Simulation summary

crystal	space group	case	functional	a-axis lattice constant [angstrom]	lattice constant c [angstrom]	ρ [g/cm3]	mean nearest-neighbour distance [angstrom]	shortest Zr nearest-neighbour distance [angstrom]	longest Zr bond length in the first coordination shell [angstrom]
Zr4SnC2Se	P-6m2	biaxial ε∥ = -1.5%, (0001) plane	r2SCAN	3.378	13.75	7.168	2.469	2.310	2.316